Computed values

[PBEsol ΔSCF on r2SCAN geometries] zinc blende BN, pair made of the H interstitial and substitutional C on the B site, charge -2, atom: C with 1 H at 1.03 Å, 2 N at 1.47 Å and 1 B at 1.59 Å, part of the defect (remark: such values missed their lab check): ΔEB(C 1s) relative to C_N (q = -1) = 2.04 eV
[HSE06 on r2SCAN geometries] Ga2O3 with an amorphous structure, O atom (bonded to 3 Ga; 2.50 Å from the defect) at interstitial H (charge -1; as H on metal; nearest metals Ga at 1.6 Å, Ga at 2.5 Å, Ga at 3.0 Å, Ga at 3.2 Å and Ga at 3.3 Å) (remark: such values missed their lab check; a learned potential made the glass; usually not the lowest form at this charge; includes a lasting rearrangement of the glass): nuclear quadrupole coupling constant C_Q of ¹⁷O = 6.55 MHz
[r2SCAN] polar orthorhombic (Pca21) Hf0.5Zr0.5O2 with Mg on 3.12% of the cation sites and Ta on 6.25% of the cation sites, stress-free, one quasi-random Zr15Hf14Ta2MgO64 cell, uniform polarization reversal through the tetragonal structure (remark: the same calculation in r2SCAN+rVV10 missed its lab check; real films switch at far lower fields): intrinsic coercive field from the maximum slope of the switching path, forward = 11.7 MV/cm, homogeneous-switching coercive field from the path's steepest slope, backward = 13.0 MV/cm
[RPBE on r2SCAN geometries] Y_i in amorphous MoN, relaxation started from the biggest holes in the network, averaged over sites (remark: not checked against measurements; a learned potential made the glass; the glass settled further at some sites): E_sol (ref. bulk Y) = -1.96 eV
[rev-vdW-DF2] reaction Rh(Me-amd)(CO)2* → Rh(CH3NC(CH3)NCH2)(CO)2* + H* on Rh(111) precovered with 10.2 O per nm², 1.57 nm² cell, Me-amd: N,N'-dimethylacetamidinate (remark: this method missed its lab check on clean surfaces' barriers; any barrier to entering the layer is left out): transition-state energy referenced to the vapor-phase reactant = -1.00 eV
[r2SCAN on HSE06 geometries] monoclinic HfO2 (space group P21/c), Pd on Hf's site, charge -3, spin 1/2, about C1 symmetry, nucleus: Pd with 4 O at 2.09 to 2.26 Å, part of the defect and with the most spin: Voronoi atomic spin population ρ = 0.736 electrons
[r2SCAN] tantalum in place of an zirconium atom in amorphous Zr41Si11N48, averaged over the different sites (remark: a learned potential made the glass): Bader charge of Ta = 2.20 e, atomic volume of Ta from Bader analysis = 12.2 Å3, m_Ta = 0 Bohr magnetons, distance from Ta to its nearest neighbor = 1.98 Å
[PBEsol] FeAl (space group Pm-3m), in tension along [111], other stresses relaxed (remark: the same calculation in r2SCAN missed its lab check; in r2SCAN an instability sets in before the peak): ideal tensile strength (first maximum of the true stress) = 30.0 GPa
[LAK on r2SCAN geometries] a-InGaZnO (In:Ga:Zn = 3:2:1), O atom (bonded to 1 In and 2 Ga; 2.27 Å from the defect) at interstitial H (charge +1; as a hydroxyl; nearest metals Ga at 2.4 Å, Zn at 2.5 Å, Ga at 2.8 Å, Zn at 2.9 Å and Ga at 3.1 Å) (remark: such values missed their lab check; a learned potential made the glass): nuclear quadrupole coupling constant C_Q of ¹⁷O = 4.22 MHz
[HSE06-D3(BJ)//r2SCAN+rVV10] LaF3(0001) surface, ligand transfer F* + SiF2Cl2 → Cl* + SiF3Cl, which hands Cl to a top La atom (originally bonded to 9 F), surface unit cell of 1.33 nm² (remark: not checked against measurements; other bonds change too): reaction energy ΔE = E(separated products) − E(separated reactants) = -0.78 eV, reaction energy from the separated reactants to the adsorbed products, before desorption = -1.28 eV, energy change on desorption of the gaseous product = 0.50 eV
[ωB97M-V/C-PCM//B3LYP-D4] Si–N bond cleavage in SiH3–NHSiH3 (cluster model of H-rich nitride or polysilazane) by H3PO4 in aqueous solution, 3 added explicit waters, c(etchant) = 1 mol/L, along the associative path (remark: this method missed its lab check; the change with temperature is unreliable; rough, as its top isn't a saddle; ωB97M-V's Si-N barriers are far below those from measured etch rates): log10 of the Eyring rate constant per bond (s⁻¹) at 80 °C and 1 M etchant = 2.6, log10 of the Eyring rate constant per bond (s⁻¹) at 160 °C and 1 M etchant = 2.7
[PBEsol ΔSCF on HSE06 geometries] a-HfO2/a-SiO2 stack, O atom (bonded to 1 H at 0.97 Å and 3 Hf at 2.18 to 2.33 Å; bonded to the added H; 3.2 Å into the amorphous HfO2 from the interface) at interstitial H (charge +1; 4.0 Å into the amorphous HfO2 from the interface) in a stack (remark: atoms' shifts narrowly missed their lab check; one small model of the interface; includes a wider rearrangement of the stack): EB − ⟨EB⟩ for O 1s (average taken inside the amorphous HfO2 without the defect) = 2.00 eV, O 1s core-level shift in the initial-state approximation, relative to the average for atoms inside the amorphous HfO2 in the absence of the defect = 1.32 eV, final-state contribution to the O 1s core-level shift relative to the mean line inside defect-free amorphous HfO2 = 0.68 eV
[r2SCAN] Pca2₁ HfO2 with 6.25% Gd on cation sites, compensated by vacancies on 1.56% of O sites, epitaxial constraint: polar phase (111), biaxial strain +2%, orientation of lowest energy for this phase, 1 SQS, Hf30Gd2O63 (remark: not checked against measurements): ΔE vs. polar Pca21 film = 0.0 meV per formula unit
[PBEsol on r2SCAN geometries] TaN (space group No. 189), substitutional Cd on the N site (remark: not checked against measurements; may not be converged with the cell's size): E_sol(Cd) vs. bulk Cd and N2 = 11.46 eV
[r2SCAN ΔSCF on r2SCAN+rVV10 geometries] bare monoclinic ZrO2(-111), C atom (in C4H12HfN2; bonded to 3 H and N; one of 4 alike) of the adsorbed product of the step Hf(NMe2)3* → Hf(NMe2)2* + NMe2* (earlier: Hf(NMe2)4 dissociates at its bond to NMe2), coverage 0.75 per nm² (remark: not checked against measurements; the product may have lower forms): C 1s core-level shift (CLS) vs. C bonded to 3 H and N in gas-phase TDMAH, averaged over 8 such atoms = -0.05 eV, initial-state C 1s binding energy shift vs. C bonded to 3 H and N in gas-phase Hf(NMe2)4, mean of 8 such atoms = 1.18 eV, ΔEFS for C 1s relative to C bonded to 3 H and N in gaseous Hf(NMe2)4, mean of 8 such atoms = -1.23 eV
[HSE06 ΔSCF on r2SCAN+rVV10 geometries] sphalerite-type ZnS(110) with one H2S for each top-layer Zn, one third of them dissociated into SH and H, surface S atom (bonded to 3 Zn, and to Zn of the adsorbate; 2.0 Å below the adsorbate-free surface's top heavy atom) beside the adsorbed product of the step S-H* + ZnEt2 → S-ZnEt* + C2H6, coverage = 0.82/nm2 (remark: its lab check passed, but had no case like this; the surface is metastable, as it has a lower form; the product may have lower forms): S 2p3/2 core-level binding energy (CLBE, from the surface's pre-adsorption vacuum level, aligned to one measured peak) = 166.34 eV, S 2p3/2 CLS relative to the substrate component = -0.02 eV
[HSE06] bixbyite In2O3, substitutional Te on the O site, total magnetic moment 1 μB for q = +3 and 0 μB for q = +2, metastable configuration at q = +3 (remark: it has rearranged away from the named sites; one charge is never the lowest (negative U); one vibration describes it poorly; the host also self-traps holes; such barriers missed their lab check, and real ones can be far lower): classical hole trapping barrier from configuration-coordinate potential energy curves, defect charge +2 before capture = 0.02 eV, Eb (Marcus), hole capture, q = +2 = 0.02 eV
[ωB97M-V//r2SCAN+rVV10] GaN(0001):OH/H2O (3:1 over the surface Ga atoms), reaction O-H* + ZnEt2 → O-ZnEt* + C2H6 (first ligand exchange), surface cell area 1.05 nm² (remark: r2SCAN+rVV10 missed its lab check on barriers; a higher saddle may lie on the way; other bonds change too; the polar slab has an unscreened field; the saddle covers only a later part of the step; the saddle covers only part of the step): reverse activation barrier measured from the adsorbed final state = 0.22 eV
[r2SCAN+rVV10//rev-vdW-DF2] RhCl(CO)2 on MnP-type RhSi(011) (axes b < a < c), Si termination, precovered with 12.6 Si per nm², 1.58 nm² surface supercell (remark: the same calculation in rev-vdW-DF2 missed its lab check on clean surfaces; the surface itself rearranges; an adsorbed state may be short-lived; it may split as it lands; the search may have missed a lower arrangement of the layer): adsorption energy, with more negative values meaning stronger binding = -3.55 eV, change in adsorption energy relative to the clean surface (positive = weaker binding) = 0.28 eV
[HSE06 ΔSCF on r2SCAN+rVV10 geometries] AlN(10-10) with 1 ML of NH2 on Al and 1 ML of H on N (1 ML = one per top-layer atom of that element), O atom (in C2H3O2, which has no bond to the surface; bonded to C; accepting 3 H bonds from N; one of 2 alike) of reacted acetic acid (split into C2H3O2 (with no bond to the surface) and H (on N)), coverage = 1.08/nm2 (remark: not checked against measurements; other products may be lower): O 1s core-level shift (CLS) from the line of O bound to C in gas-phase AcOH = -3.34 eV
[rev-vdW-DF2] SiH2I2 at Si-terminated MoSi2(112) (tetragonal polymorph) precovered by 4.0 N(CH3)2 per nm², 1.24 nm² surface supercell: I–Si bond distance in the adsorbate = 2.46 Å, Si–H bond distance in the adsorbate = 1.49 Å
[G0W0@ωB97X-D3(BJ)//ωB97X-D3(BJ)] gaseous Co(CO)2(NO)(PMe3), name: dicarbonyl(nitrosyl)(trimethylphosphine)cobalt (remark: not checked against measurements; spin-contaminated): negative of the energy of occupied level 7 relative to vacuum, counted from the highest, degenerate levels grouped = 9.1 eV, negative of the energy of occupied level 8 relative to vacuum, counted from the highest, degenerate levels grouped = 10.3 eV, negative of the energy of occupied level 9 relative to vacuum, counted from the highest, degenerate levels grouped = 10.9 eV, negative of the energy of occupied level 10 relative to vacuum, counted from the highest, degenerate levels grouped = 12.5 eV, negative of the energy of occupied level 11 relative to vacuum, counted from the highest, degenerate levels grouped = 14.3 eV, negative of the energy of occupied level 12 relative to vacuum, counted from the highest, degenerate levels grouped = 14.4 eV
[DD-r2SCAN] InGaZnO4 (space group No. 10), pair made of a Zn antisite on the Ga site and substitutional W on the In site, ordered cation arrangement, at the In site with 6 O nearest neighbours, mean distance 2.19 Å, net magnetization 0 μB in charge state +2 and 1 μB in charge state +1 (remark: such values missed their lab check): vertical optical transition energy for electron ionization at q = +1 = 2.44 eV, photon energy of vertical emission on hole capture at charge +1, if radiative = 1.64 eV, Franck-Condon photoionization energy for hole release from charge +2 = 4.07 eV
[LAK on r2SCAN geometries] amorphous Ga-Zn-O with Ga:Zn = 1:5, O atom (bonded to 2 Ga and 1 Zn; 3.11 Å from the defect) at interstitial H (charge -1; as H on metal; nearest metals Zn at 1.6 Å, Zn at 1.7 Å, Zn at 2.5 Å, Zn at 3.0 Å and Ga at 3.0 Å) (remark: such values missed their lab check; a learned potential made the glass; usually not the lowest form at this charge; includes a lasting rearrangement of the glass): nuclear quadrupole coupling constant C_Q of ¹⁷O = 4.77 MHz